When C16H28MnN10O10 (P-1) is calculated with r2SCAN+rVV10, the energy above the convex hull is 193 meV atom⁻¹, the cohesive energy E_c is 4.57 eV atom⁻¹ and the calculated density is 1.63 g/cm^3.
We ran r2SCAN+rVV10 on YTe2 (C2/m) and found that its average QTAIM charge of Y is 1.78 e and its average QTAIM charge of Te is -0.89 e.
When Ga3 Mg9 Sr1 (C2/m, monoclinic) is calculated with r²SCAN, the lightness (L*) is 90, the CIE a* is 0.00, the b* value is 0.00 and the C*_ab is 0.00.
When Pt3Ag (R-3m) is calculated with r²SCAN, the lightness (L*) is 86, the CIE a* is 1, the b* value is 4 and the C*_ab is 4.